First-principles data

* amorphous InGaZnO4 of low density (4.75 g/cm³), O atom (neighbours Ga at 1.82 Å (which has 3 O), Zn at 1.94 Å (4 O), In at 2.07 Å (5 O); 2.84 Å from the defect) at an O vacancy (charge 0; the missing O was bonded to 2 In and 1 Ga; nearest metals In at 1.7 Å, Ga at 1.7 Å, In at 1.8 Å, Zn at 3.4 Å and In at 3.8 Å): DFT (r2SCAN) (remark: not checked against measurements; a learned potential made the glass; with the core hole its sign may differ) initial-state chemical shift of the O 1s binding energy from its mean in the defect-free film 0.08 eV, initial-state O 1s core-level binding energy shift relative to the same atom in the defect-free structure 0.22 eV
* Mo(111) with adsorbed SiH3N(CH3)2: optB88-vdW//rev-vdW-DF2 (remark: the same calculation in rev-vdW-DF2 missed its lab check; some starts fell apart, so it may be short-lived) E_ads (negative if bound) -2.23 eV, formation energy ΔEf with respect to gaseous CH4, NH3, SiH4 and H2 -0.66 eV
* MgO (magnesia), Cu substituting for Mg, charge -1, no free-carrier scattering: r2SCAN + T-matrix and Boltzmann transport (remark: this method missed its lab check on dopants that give free carriers; the defect's scattering is probably a little low) defect density threshold for 10% suppression of κph at T = 300 K 4e+19 cm⁻³, defect density threshold for 50% suppression of κph at T = 300 K 6.1e+20 cm⁻³
* amorphous Ga2O3, O atom (bonded to 3 Ga at 1.86 to 1.91 Å), defect-free, quenched sample 1: r2SCAN with semicore states (remark: such values missed their lab check; a learned potential made the glass) C_Q (e²qQ/h) of ¹⁷O 4.44 MHz
* gaseous CHCl2I, name: dichloroiodomethane: ωB97X-D3(BJ) H–C–I angle 107 °
* bare W(110), reaction NMe3 → C3H8N* + H* (by C-H scission; NMe3 = trimethylamine), 1.13 nm² cell, gas at 10 Pa: transition-state theory on rev-vdW-DF2//r2SCAN+rVV10 (remark: this method missed its lab check on sticking probabilities) log10 of net reaction events per site per second at 150 °C, disregarding competing reactions 4.5, log10 of net reaction events per site per second at 250 °C, disregarding competing reactions 4.5, log10 of net reaction events per site per second at 350 °C, disregarding competing reactions 4.4, log10 of net reaction events per site per second at 450 °C, disregarding competing reactions 4.3
* Si(100)-(2×1), with one H on each dimer atom, etch step (*O)(*Si)(*SiH)SiF + HF(g) + H2O(g) → (*Si)(*SiH)SiF2···*OH + H2O(g) (HF adding across the Si-O back bond, with H2O as the proton's relay; O inserted in one of its back bonds), 1.18 nm² cell: HSE06-D3(BJ)//r2SCAN+rVV10 (remark: not checked against measurements) energy of co-adsorption of both molecules prior to reaction (exothermic negative) -0.82 eV, reaction energy from separated reactants to separated products 0.51 eV, E(separated products) − E(separated reactants) at the best site found 0.23 eV, relative energy of the adsorbed product state (separated reactants = 0) -0.23 eV
* 4H-silicon carbide, B–O complex (B(C)–O(C)), 4H polytype, charge 0, spin 1/2, on the hexagonal site of C and the quasi-cubic site of C, about Cs symmetry, nucleus: O with 3 Si at 1.81 to 1.88 Å, part of the defect, 2.63 Å from the atom with the most spin: hybrid DFT (HSE06) smallest-magnitude principal value of the ¹⁷O hyperfine tensor -159 MHz, ¹⁷O principal hyperfine coupling constant (middle by magnitude) -159 MHz, ¹⁷O A-tensor eigenvalue of largest magnitude -189 MHz, core correction A1c to the ¹⁷O Fermi-contact hyperfine coupling 5.24 MHz
* W5Si3 in I4/mcm, interstitial N: PBEsol + defect scattering theory (remark: not checked against measurements; spin-orbit coupling would change it) Δρ0,avg/c in the dilute limit 38.7 μΩ cm per at.%
* a Si dangling bond (backed by three Si) near the interface of SiO2 on Si(001) (model 3), 0.8 Å into the Si from interface 2, total charge +1, reaction: Si-H + H in a bond of the channel → bare Si + H2: DFT (r2SCAN) (remark: one path at one site in one model; the H2 is bound to the site; the reactants have a lower arrangement; only H's modes are counted; the same calculation in HSE06 missed its lab check) ΔZPE of the forward barrier for H -0.068 eV, zero-point energy correction to the forward activation energy, with deuterium -0.048 eV, ZPE correction to the reverse activation energy (H) -0.040 eV, ZPE(transition state) − ZPE(final state) for deuterium -0.028 eV, ΔE_ZPE (reaction, H) -0.028 eV, reaction-energy shift from zero-point motion for ²H -0.020 eV
* the gas-phase dissociation IrCp(NMe3)⁺ (rearranged) → Ir(NMe3) + Cp⁺: ωB97M-V//ωB97X-D3(BJ) (remark: not checked against measurements) dissociation energy D_0 6.49 eV
* TiSi2 in Fddd, N trapped at a vacancy of Ti, N next to 2 Si: RPBE on rescaled r2SCAN geometries (remark: not checked against measurements) interstitial N–vacancy binding energy without zero-point correction (positive = attractive) 0.65 eV, N–vacancy binding energy (relative to interstitial N, positive for attraction, with r2SCAN ZPE correction) 0.66 eV
* a-In-Zn-O (cation ratio In:Zn = 1:3), O atom (bonded to 4 Zn; 2.57 Å from the defect) at interstitial H (charge -1; as a hydroxyl; nearest metals Zn at 2.3 Å, Zn at 2.5 Å, Zn at 2.6 Å, In at 2.7 Å and Zn at 3.0 Å): LAK on r2SCAN geometries (remark: such values missed their lab check; a learned potential made the glass; it may ionize in a larger cell; metals trap two of the electrons, and in HSE06 such forms are almost never as stable as charge +1) C_Q (e²qQ/h) of ¹⁷O -2.85 MHz
* acetylacetone (enol) adsorbed on α-cristobalite SiO2(101) with 4.9 Si-CH3 per nm², coverage 0.61 per nm², intact: RPBE-D3//r2SCAN+rVV10 (remark: not checked against measurements; at best metastable, as a reacted form is lower in r2SCAN+rVV10) adsorption energy E_ads (negative = exothermic) -0.41 eV
* electron-impact ion-pair formation from gas-phase HfCl(NH3) producing HfCl⁻ and NH3⁺: CCSD(T)//ωB97X-D3(BJ) (remark: not checked against measurements) thermochemical threshold at 0 K 10.81 eV
* hexagonal Ti3Rh2In3 in P-62m, hexagonal, r2SCAN structure: HSE06 + Boltzmann transport with a constant relaxation time (remark: the same calculation in r2SCAN missed its lab check on Hall coefficients for a constant mean free path; a component's sign depends on the scattering that is assumed; so anisotropic that a polycrystal's value can lie far from the mean) low-field ordinary Hall constant at 295 K for a field applied along the a direction (positive if hole-like) 4.97 ×10⁻¹⁰ m³/C, low-field ordinary RH (295 K, H ∥ c) -15.3 ×10⁻¹⁰ m³/C, 295 K ordinary Hall coeff. (low field, avg. over directions, − for electrons, + for holes) -1.79 ×10⁻¹⁰ m³/C
* amorphous HfO2 with 6.7×10¹⁴ OH/cm², Hf(NO3)4 adsorbed, 1.19 nm² cell, gas at 10 Pa: transition-state theory on optB88-vdW//r2SCAN+rVV10 (remark: not checked against measurements; a lower, reacted state exists; one patch of a glass that a learned potential made) log10(θ) at adsorption-desorption equilibrium for the intact molecule, 250 °C, reactions ignored 0.0
* amorphous Al2O3 on amorphous InGaZnO4, Al atom (bonded to 3 O at 1.77 to 2.01 Å; 1.6 Å from the defect's centre; 3.7 Å into the amorphous Al2O3 from the interface) at an O vacancy (charge 0; 5.1 Å into the amorphous Al2O3 from the interface) in a stack: HSE06 ΔSCF (remark: atoms' shifts narrowly missed their lab check; one small model of the interface; the frozen core made Al's shifts 12% off in test molecules) Al 2p core-level shift relative to the same atom in the defect-free structure -0.96 eV
* zinc-blende-type AlN alloyed with Zn and Ti at cation fractions of 8.33% and 8.33%, respectively, stress-free, one quasi-random Al40Zn4Ti4N48 cell: r2SCAN+rVV10 cell volume per cation 21.31 Å^3
* Ca–Ba pair (neutral atoms, isolated), lowest electronic state found, spin-unrestricted: scalar-relativistic ωB97M-V (remark: unlike r2SCAN's) number of spin-up minus spin-down electrons with the atoms 0.35 Å apart 4, number of spin-up minus spin-down electrons with the atoms 0.4 Å apart 0.00, number of spin-up minus spin-down electrons with the atoms 1 Å apart 2, number of spin-up minus spin-down electrons with the atoms 1.4 Å apart 2
* the gas-phase reaction Fe(CO)4(PMe3) → Fe(CO)4 + PMe3: a collision-limit estimate on PBE0-D3(BJ) (remark: not checked against measurements; a ground state's spin is unsure) log10(k∞,max/s⁻¹) at 200 °C -1.8, log10(k∞,max/s⁻¹) at 300 °C 2.1, log10(k∞,max/s⁻¹) at 400 °C 4.9
* Ta_3 cluster supported on a WS2 monolayer, lowest form found, unreacted with the surface: r2SCAN+rVV10 (remark: this method missed its lab check; a much lower form may have been missed; rests on an intact structure that is metastable against reacting with the surface) adatom detachment energy (one atom, final state an isolated adatom) 4.73 eV
* the reaction C2H2* → CHC* + H* on Si-terminated tetragonal WSi2(112): RPBE//rev-vdW-DF2 activation energy from the adsorbed reactant 0.91 eV, saddle-point energy with respect to the gaseous reactant -0.68 eV
* tetragonal HfSiO4 (hafnium orthosilicate) in I41/amd, tetragonal, H at an interstitial site, net spin 1 μB at charge 0 and 0 μB at charge -1: DD-r2SCAN (remark: one charge is never the lowest (negative U); such values missed their lab check) reorganization energy in charge state 0, from the optimized geometry of charge state -1 2.19 eV, reorganization energy in charge state -1, from the optimized geometry of charge state 0 2.80 eV
* amorphous Al2O3 with 7.2 OH per nm², Si atom (bonded to H and 3 Cl, and to O of the surface) of intact adsorbed SiHCl3, coverage 0.90 per nm²: HSE06 ΔSCF on r2SCAN+rVV10 geometries (remark: its lab check passed, but had no case like this; one small patch, and a learned potential made the glass; the surface is metastable, as it has a lower form; at best metastable, as a reacted form is lower; a bond of the surface opens) silicon 2p3/2 ionisation energy referred to the adsorbate-free surface's vacuum level after calibration against a single measured line 108.15 eV
* cubic Ru (ruthenium metal) in Fm-3m, cubic, Mn_Ru at the ISF on the (111) plane: PBEsol on r2SCAN geometries (remark: not checked against measurements; this method finds another magnetic state) segregation energy at the site closest to the fault plane (negative = bound) -0.028 eV, segregation energy at the lowest-energy site near the fault (negative = bound) -0.024 eV
* Ir(111) with adsorbed Ir(CH2CCH2)(CO)3: rev-vdW-DF2 (remark: some starts fell apart, so it may be short-lived) shortest bond between an Ir atom of the adsorbate and an Ir atom of the surface 2.64 Å, shortest adsorbate-to-substrate C–Ir bond distance 2.01 Å, longest Ir-C bond length in the adsorbate 2.20 Å, adsorbate C–C bond length 1.47 Å, longest C-O bond length in the adsorbate 1.18 Å
* silicon-germanium bond oxidation by an aqueous etchant of H2O2 plus NH3 in the Si(GeH3)(OH)2-GeH3 cluster used to model SiGe, 3 further explicit waters, etchant at 1 mol/L, its parts already together, multistep oxidation: PBE0-D3(BJ)/SMD//B3LYP-D4 (remark: this method missed its lab check) reactant-complex free energy at 25 °C, referenced to the free reactants 9.4 kJ/mol, relative Gibbs energy of TS1 (Si-O bond forming and H transfer, 25 °C, separated reactants taken as zero) 40.6 kJ/mol, ΔGIM relative to the sum of the isolated reactants (adduct intermediate, T = 25 °C) 27.3 kJ/mol, relative Gibbs energy of TS2 at 25 °C (forming Ge–O, breaking Si–Ge and O–O, transferring H, separated reactants = 0) 36.2 kJ/mol, G_rel of the product complex (25 °C, reference: infinitely separated reactants) -432.5 kJ/mol
* an extra Bi atom in organosilicate glass (SiCOH) with one methyl group to each Si, charge +1, Fermi level at mid-gap, mean over cells' lowest sites: HSE06 on r2SCAN geometries (remark: not checked against measurements; the glass is a bond-switching model) solution energy relative to a free Bi atom 0.80 eV
* Al3Ti in I4/mmm, randomly placed Ti atoms on Al sites, D022 structure, 3.1 per 100 lattice sites, or 4% of the Al sites: DFT-PBEsol calculated density 3.49 g/cm^3, volume change relative to the perfect crystal with the same number of lattice sites (uncertainty at least 0.5 percentage points) 0.5 %
* the gas-phase dissociative electron attachment e⁻ + CH3OO → OCH3 + O⁻, parent molecule: methylperoxyl radical: PBE0-D3(BJ)//ωB97X-D3(BJ) (remark: not checked against measurements) thermochemical threshold at 0 K 1.23 eV
* hexagonal MoP (molybdenum phosphide) in P-6m2, hexagonal, freestanding [10-10]-oriented nanowire, 0.92 nm in diameter,, 26 atoms per repeat, as Mo13P13, 300 K, current along the wire: PBEsol + non-self-consistent spin-orbit coupling on rescaled r2SCAN geometries (remark: not checked against measurements; functionals differ widely on its moments) Sharvin conductance at a Fermi-level offset of -0.2 eV 3.47 G₀, Sharvin conductance at a Fermi-level offset of -0.1 eV 2.72 G₀, Sharvin conductance at a Fermi-level offset of +0.1 eV 3.62 G₀, Sharvin conductance at a Fermi-level offset of +0.2 eV 4.10 G₀